DFT results

DFT (LDA) run on CaMnBiBr [Pmm2] (remark: not the ground state) finished: mean Fermi velocity = 1.950 10⁵ m/s, largest spin moment on one atom = 4.749 μB